Within HSE, N replacing O near the interface of an amorphous HfO₂ layer on amorphous InGa₃Zn₂O₈ (1.9 Å into the amorphous HfO2 from interface 1, at a site bonded to 3 Hf + 1 Zn) (remark: one site in one model; includes a wider rearrangement of the stack; not converged with the cell's size; this method missed its lab check) is found to have an ε_vert(+5→+4) − E_VBM(a-InGa₃Zn₂O₈) of 3.53 eV, a relaxation energy after the vertical transition from charge +5 to +4 of 1.58 eV, an ε_vert(+4→+5) − E_VBM(a-InGa₃Zn₂O₈) of 0.66 eV, a relaxation energy after the vertical transition from charge +4 to +5 of 1.30 eV and a configuration coordinate displacement ΔQ for the +5/+4 transition of 4.9 amu^½ Å.